DFT results

When InGaN$_{2}$ (P-4m2) is calculated with DFT (PBE), the K$_{0}$ is 142 GPa.